Compound, Symmetry, Case, Method, Remark, Highest zone-center phonon [cm-1]
tetragonal Mg2CuAlSe4, "I-42m, no. 121", +3% isotropic strain within the (100) plane, PBEsol, without LO-TO splitting, 340
Zr3RhAl3Sn2, P-62m, -, PET-OMat-S (machine-learned potential), without LO-TO splitting, 328
LaCo2Ge2, I4/mmm, -, HSE06, without LO-TO splitting, 293
Ti3Zn2Sn, P4/mmm, on the lattice of Ti3Zn2Ga, HSEsol, without LO-TO splitting, 276
NaO2F2, C2/m, -, HSE06, without LO-TO splitting, 1826
orthorhombic MgGa2GeN4, "Pmm2, no. 25", -, HISS, without LO-TO splitting, 833
tetragonal Fe3GaAl2, "P4/mmm, no. 123", -, PBEsol, without LO-TO splitting, 345
Pt2AuZn3, P4/mmm, at 3 GPa, MACE-MPA-0 (machine-learned potential), without LO-TO splitting, 190